DFT results

supported Mn_5 cluster on Ru(0001) with a quarter-monolayer (2×2) adlayer of hcp-site O, non-reacted adsorption configuration by PBEsol (remark: the same calculation in r2SCAN+rVV10 missed its lab check; a larger cell may hold a lower, longer shape; rests on an intact structure that is metastable against reacting with the surface) -> relative energy of the upright or heaped isomer with respect to the flat-lying isomer 0.61 eV
adsorbed Sn cluster of size n = 5 on Pt(111), non-reacted adsorption configuration by RPBE (remark: the same calculation in r2SCAN+rVV10 missed its lab check) -> relative energy of the upright or heaped isomer with respect to the flat-lying isomer 2.07 eV
a 5-atom Rh cluster on bare hexagonal La2O3(0001), unreacted with the surface by PBEsol (remark: the same calculation in r2SCAN+rVV10 missed its lab check) -> relative energy of the upright or heaped isomer with respect to the flat-lying isomer -1.02 eV
adsorbed Mn cluster of size n = 5 on Ti(0001), non-reacted adsorption configuration by PBEsol (remark: the same calculation in r2SCAN+rVV10 missed its lab check; includes a change of the slab's own moment; a larger cell may hold a lower, longer shape; the program warned about an electronic state; the slab's magnetism may be an artefact; its magnetic state differs between methods) -> relative energy of the upright or heaped isomer with respect to the flat-lying isomer 1.43 eV
Nb_3 on clean Ge(100)-p(2×2) with buckled dimers, non-reacted adsorption configuration by rev-vdW-DF2 (remark: the same calculation in r2SCAN+rVV10 missed its lab check; may include a change of the surface itself; an atom lies within the surface; the flat form isn't level) -> relative energy of the upright or heaped isomer with respect to the flat-lying isomer 0.00 eV
adsorbed Sb cluster of size n = 6 on Rh(111), non-reacted adsorption configuration by RPBE (remark: the same calculation in r2SCAN+rVV10 missed its lab check; a larger cell may hold a lower, longer shape) -> relative energy of the upright or heaped isomer with respect to the flat-lying isomer 4.35 eV
a 6-atom Nb cluster on α-cristobalite SiO2(101) with 2.4 OSiMe3 and 2.4 OH per nm², unreacted with the surface by HSE06+D3(BJ)//r2SCAN+rVV10 (remark: the same calculation in r2SCAN+rVV10 missed its lab check; may include a change of the surface itself; an atom lies within the surface; rests on an intact structure that is metastable against reacting with the surface; the flat form isn't level) -> relative energy of the upright or heaped isomer with respect to the flat-lying isomer -3.37 eV